Computed values

Compound; Symmetry; Case; Theory; Result
Ba2Sr2ZnHgBi4; Cm; -; PBEsol; volume per atom 35 Å³ per atom
ZrP2O7; Pnnm; (001) surface, 5.4 Å film; HSE03; computed VBM–CBM gap 5.0 eV
Hf3RhCu2; -; (110)-oriented film, around 9 Å thick, {110} surface in the parent cubic setting, substitutional Au on the outermost Cu sites; HSE06; DOS near EF (about ±0.2 eV) 0.612 states/eV per atom
monoclinic In5Ga2P4As3; No. 8; Cd dopant on an In site (site 5 of 5), site fraction 1/10; LDA; computed occupied-unoccupied gap 0.000 eV